Simulation summary

Crystal	Symmetry	Functional	Result
Dy2CaSe4	P2/m, No. 10	r2SCAN+rVV10	E_f -2.21 eV/atom
Hf2InGeTe2	P63/mmc, No. 194	r2SCAN meta-GGA	net spin moment 0.00 Bohr magnetons per atom
Cu4GeO4	I-4m2, No. 119	the study of doping limits (r2SCAN, against HSE06's band edges)	p-type doping limit relative to the valence band maximum -0.21 eV
SnBa2B6O12	R-3, No. 148	r2SCAN meta-GGA	average volume per atom 13.2 Å^3/atom